DFT results

CHGNet 0.3.0 (machine-learned potential) predicts that InN₄Sc₃ in #166 (+1.5% [1-100] uniaxial strain, lateral dimensions fixed) has a strain energy per atom of 2.121 meV/atom and a stress along the uniaxial loading direction (positive for tension) of 3.899 GPa.

GGA-PBE predicts that CdZnO2 in P3m1 (-2.25% biaxial strain in the (0001) plane) has a strain energy per atom of 6.593 meV/atom and a mean biaxial stress (tension positive) of -3.291 GPa.

GGA-PBE gives Cd₂MgSeTe₂ in #156 (under biaxial strain of -1% in the (0001) plane) a strain energy per atom of 1.598 meV/atom and a mean biaxial stress (tension positive) of -0.689 GPa.

GGA-PBEsol gives O₃SrTi in #99 (under biaxial strain of +1.6% in the (001) plane) a strain energy per atom of 6.684 meV/atom and a mean biaxial stress (tension positive) of 5.560 GPa.

r²SCAN gives FeSi-type OsSi (under biaxial strain of -2% in the (111) plane) a strain energy per atom of 17.60 meV/atom and a mean biaxial stress (tension positive) of -10.68 GPa.

MACE-MPA-0 (machine-learned potential) gives Al₄AsP₃ in #121 (under biaxial strain of +1% in the (001) plane) a strain energy per atom of 1.507 meV/atom and a mean biaxial stress (tension positive) of 1.125 GPa.

PET-OMat-S (machine-learned potential) predicts that an atomically thin sheet of MoS₃TeV (-2.4% equibiaxial in-plane strain) has a strain energy per atom of 13.58 meV/atom and a mean in-plane stress (σ_xx + σ_yy)/2 (negative in compression) of -2.975 N/m.

rev-vdW-DF2 gives Ge2SbGaTe5 in P3m1 (+1.5% biaxial strain in the (0001) plane) a strain energy per atom of 2.244 meV/atom and a mean biaxial stress (tension positive) of 0.949 GPa.